vdW-DF2 run on TiPtSe4 (space group C2/m) (remark: doubtful: it includes the strain energy of another functional's geometry) finished: mixing enthalpy with respect to P-3m1 PtSe₂ and P-3m1 TiSe₂ = 18.69 meV/atom